DFT results

1. fluorite-type CoSi₂, spin-orbit: if heavy: phonons alone in r2SCAN, at 300 K phonon-limited resistivity at 300 K 9.01 μΩ cm, mean free path of electrons at 300 K in r2SCAN, with any correction for spin-orbit coupling 11.0 nm [expt.: resistivity 15 μΩ cm (single crystal, 298 K, high residual resistivity from defects)]
2. Al₃Mn₂ [I4/mmm]: phonons alone in PBEsol, with the spins held in order, at 300 K phonon-limited resistivity at 300 K 27.02 μΩ cm, phonon-limited mean free path of electrons at 300 K 6.8 nm [expt.: Al3Mn2 (phase not stated): resistivity 500 μΩ cm (298 K, printed as conductivity)]
3. FeB-type HfB [Pnma], spin-orbit: if heavy: the Boltzmann equation for a metal (on r2SCAN's electron-phonon coupling, with PBEsol's spin-orbit correction) phonon-limited resistivity at 300 K 17.77 μΩ cm, phonon-limited resistivity at 300 K along the best direction in r2SCAN, with any correction for spin-orbit coupling 11.10 μΩ cm, ratio of the highest to the lowest resistivity by direction in r2SCAN, with any correction for spin-orbit coupling 2.34, mean free path of electrons at 300 K in r2SCAN, with any correction for spin-orbit coupling 7.0 nm, Drude lifetime of the electrons at 300 K in r2SCAN, with any correction for spin-orbit coupling 11.9 fs, resistivity at 300 K of a square wire 8 nm wide in r2SCAN, with any correction for spin-orbit coupling 17.0 μΩ cm
4. V2MoRu [Fm-3m], spin-orbit: if heavy: phonons alone in r2SCAN, at 300 K phonon-limited resistivity at 300 K 15.26 μΩ cm, mean free path of electrons at 300 K in r2SCAN, with any correction for spin-orbit coupling 14.4 nm
5. CoNiPt [Ama2]: phonons alone in PBEsol, with the spins held in order, at 300 K phonon-limited resistivity at 300 K 4.40 μΩ cm, phonon-limited mean free path of electrons at 300 K 43.9 nm
6. Sc8Sb7Te [Fm-3m], spin-orbit: if heavy: the Boltzmann equation for a metal (on r2SCAN's electron-phonon coupling, with PBEsol's spin-orbit correction) phonon-limited resistivity at 300 K 20.16 μΩ cm, phonon-limited resistivity at 300 K along the best direction in r2SCAN, with any correction for spin-orbit coupling 20.16 μΩ cm, ratio of the highest to the lowest resistivity by direction in r2SCAN, with any correction for spin-orbit coupling 1.00, mean free path of electrons at 300 K in r2SCAN, with any correction for spin-orbit coupling 18.3 nm, Drude lifetime of the electrons at 300 K in r2SCAN, with any correction for spin-orbit coupling 29.3 fs, resistivity at 300 K of a square wire 8 nm wide in r2SCAN, with any correction for spin-orbit coupling 45.8 μΩ cm
7. Co₂FeMn [Fm-3m]: phonons alone in PBEsol, with the spins held in order, at 300 K phonon-limited resistivity at 300 K 12.72 μΩ cm, phonon-limited mean free path of electrons at 300 K 15.5 nm
8. CuNi₆Fe [Fm-3m]: phonons alone in PBEsol, with the spins held in order, at 300 K phonon-limited resistivity at 300 K 2.20 μΩ cm, phonon-limited mean free path of electrons at 300 K 61.0 nm
9. Zr4CN3 [Pm-3m], spin-orbit: if heavy: phonons alone in r2SCAN, at 300 K phonon-limited resistivity at 300 K 15.78 μΩ cm, mean free path of electrons at 300 K in r2SCAN, with any correction for spin-orbit coupling 6.0 nm
10. YNiAl2 [Cmcm], spin-orbit: if heavy: phonons alone in r2SCAN, at 300 K phonon-limited resistivity at 300 K 19.35 μΩ cm, mean free path of electrons at 300 K in r2SCAN, with any correction for spin-orbit coupling 9.7 nm
11. Mn₂CaSi₂ [I4/mmm]: phonons alone in PBEsol, with the spins held in order, at 300 K (remark: relaxed again to a volume 10% smaller than its try's) phonon-limited resistivity at 300 K 178.38 μΩ cm, phonon-limited mean free path of electrons at 300 K 1.6 nm
12. TiTaC2 [R-3m], spin-orbit: if heavy: the Boltzmann equation for a metal (on r2SCAN's electron-phonon coupling, with PBEsol's spin-orbit correction) phonon-limited resistivity at 300 K 15.64 μΩ cm, phonon-limited resistivity at 300 K along the best direction in r2SCAN, with any correction for spin-orbit coupling 15.23 μΩ cm, ratio of the highest to the lowest resistivity by direction in r2SCAN, with any correction for spin-orbit coupling 1.04, mean free path of electrons at 300 K in r2SCAN, with any correction for spin-orbit coupling 6.3 nm, Drude lifetime of the electrons at 300 K in r2SCAN, with any correction for spin-orbit coupling 7.8 fs, resistivity at 300 K of a square wire 8 nm wide in r2SCAN, with any correction for spin-orbit coupling 29.2 μΩ cm